DFT-r2SCAN gives Sr2AlHO3 [I4mm] a ⟨q_Bader⟩(Sr) of 1.55 e, a ⟨q_Bader⟩(Al) of 2.56 e, a ⟨q_Bader⟩(O) of -1.63 e and a ⟨q_Bader⟩(H) of -0.75 e.
DFT-r2SCAN gives MgNb2Pt9 [P4/mmm] a ⟨q_Bader⟩(Mg) of 1.65 e, a ⟨q_Bader⟩(Nb) of 1.74 e and a ⟨q_Bader⟩(Pt) of -0.57 e.